When interstitial C next to interstitial N in 4H-SiC (P63mc) (4H polytype, charge -1, on the C site with 4 Si at 1.89 Å) is calculated with r2SCAN meta-GGA (remark: such values missed their lab check), the C 1s E_B(defective) − E_B(pristine) in the initial-state picture for an atom 3.4 Å from the defect centre is -0.45 eV, the C 1s E_B(defective) − E_B(pristine) in the initial-state picture for an atom 3.6 Å from the defect centre is -0.62 eV and the C 1s E_B(defective) − E_B(pristine) in the initial-state picture for an atom 4.8 Å from the defect centre is -0.78 eV.